Calculated properties

Ca2Sb (P4/nmm) by HSE06 hybrid DFT => calculated band-gap energy 0.00 eV
RhMnCaP2 (I-4m2), under uniaxial strain of +1% in the [100] direction by r2SCAN meta-GGA (remark: without LO-TO splitting) => highest phonon wavenumber at q = 0 (without LO–TO splitting) 391 1/cm
VTiI6 (P-31m) by r²SCAN+D3(BJ) (remark: not the ground state; doubtful: the gap is so narrow that the bands may be crossed or inverted) => calculated band-gap energy 0.14 eV
Mo2N (P-31m) by DFT (PBEsol) (remark: without LO-TO splitting) => highest phonon wavenumber at q = 0 (without LO–TO splitting) 626 1/cm
CdHg3S3Te (Pmn21) by r2SCAN meta-GGA => formation energy from the elements -0.34 eV atom⁻¹
BeS (P-3m1) by PBEsol on HSE06 bands + SOC (remark: doubtful) => 300 K electron mobility along the crystallographic c-axis 17.78 cm²/Vs
Cd3MgBa2Ge4 (C222), -1% (001) biaxial strain by DFT (PBEsol) => lowest zone-centre optic mode frequency (negative when imaginary) 32.68 1/cm
NiCuMoTi3 (I4/mmm), +1% (110) biaxial strain by r²SCAN+rVV10 => near-Fermi-level density of states (DOS, window half-width ≈ 0.4 eV) 1.049 states/eV per atom, strain energy 1.459 meV atom⁻¹, average in-plane stress (tensile positive) 1.865 GPa
SnPb3Se4 (P4/mmm) by DFT-LDA => atomic volume 26.9 A^3/atom
Rh4TiMg3 (P4/mmm) by DFT-LDA => atomic volume 14.0 A^3/atom
ThLi2Rb2O4 (C2/m) by r2SCAN meta-GGA => conduction-band effective mass 0.49 mₑ
ordered Sn0.5Ge0.5Se2 (C2/m), +1.5% (100) biaxial strain, out-of-plane dimension fixed by mBJ => calculated direct gap E_g,dir 0.870 eV
V3Nb3Hf2S12 (P1) by HSE03 => S-wave velocity of the polycrystalline material 2.800 km/s, Debye temperature from elastic constants 337.5 K
Pb2AcKSe4 (I4/mmm) by DFT (PBEsol) (remark: doubtful) => mean high-frequency relative permittivity 12.14, static refractive index n(0) averaged over directions 3.484
GaAlSb2 (P21/m) by DFT (PBEsol) (remark: without LO-TO splitting) => highest phonon wavenumber at q = 0 (without LO–TO splitting) 322 1/cm
Al2S2IBr (Cm) by rVV10 (remark: doubtful) => conduction-band effective mass 0.53 mₑ
PdAg5 (R32) by DFT (PBEsol) (remark: without LO-TO splitting) => highest phonon wavenumber at q = 0 (without LO–TO splitting) 187 1/cm
beta-TaNO (P2_1/c), +0.8% (010) biaxial strain by SG4 => mean high-frequency relative permittivity 8.828, static refractive index n(0) averaged over directions 2.971
In2SrSe4 (I422) by WC => bulk modulus K 32 GPa
VMoCr2N4 (P3m1), +2.4% (0001) biaxial strain by r2SCAN meta-GGA => lowest zone-centre optic mode frequency (negative when imaginary) 153.2 1/cm
ScY2AgC (P4/mmm), keeping the MgY2ScC lattice by DFT-LDA => near-Fermi-level density of states (DOS, window half-width ≈ 0.2 eV) 1.182 states/eV per atom
Al5Ag3 (Cmm2) by HSE06 hybrid DFT (remark: doubtful: it includes the strain energy of another functional's geometry) => formation energy from the elements 0.00 eV atom⁻¹
IrSrO6I (P312) by r²SCAN+rVV10 => conduction-band effective mass 1.11 mₑ
SnNi3 (I4/mmm), -3% (110) biaxial strain by r2SCAN meta-GGA => lowest zone-centre optic mode frequency (negative when imaginary) 167.2 1/cm
WNiO4 (P2/c), +3% (100) biaxial strain, out-of-plane dimension fixed by r2SCAN meta-GGA (remark: not the ground state) => lowest zone-centre optic mode frequency (negative when imaginary) 79.14 1/cm
Au2YSi2 (I4/mmm), applied [110]–[001] shear of +4.5% by HSE06 hybrid DFT (remark: without LO-TO splitting) => highest phonon wavenumber at q = 0 (without LO–TO splitting) 496 1/cm
MgIn3 (I4/mmm), on the lattice of TiIn3 by r²SCAN+rVV10 => calculated band-gap energy 0.00 eV
LaRh2ZnIn2 (Cccm) by PET-OMat-S (machine-learned potential) (remark: doubtful: the cell and its end members may not have kept one structure) => alloy formation enthalpy from the P6/mmm parent compounds LaRh2Zn3 and LaRh2In3 12.37 meV atom⁻¹
Ga2STe2 (Imm2) by r2SCAN meta-GGA => lattice constant a 4.136 Å, b lattice parameter 12.02 Å, lattice constant c 5.871 Å, mass per unit volume 4.856 g/cm3, mean NN distance 2.395 Å
IrCdRbCl6 (P312) by MACE-MPA-0+D3(BJ) (machine-learned potential) => bulk modulus K 16 GPa
Ti2GeC (R3m) by r²SCAN+SOC => atomic volume 13.3 A^3/atom
RhAgRb2H6 (P-3m1) by HISS => calculated band-gap energy 3.77 eV